DFT results

Calculations on cubic perovskite YbCsCl$_{3}$ (Pm-3m) (ε_[110] = +2.4%, uniaxial) with DFT-PBEsol yield an energy difference ΔE with respect to the unstrained lattice of 1.785 meV atom⁻¹.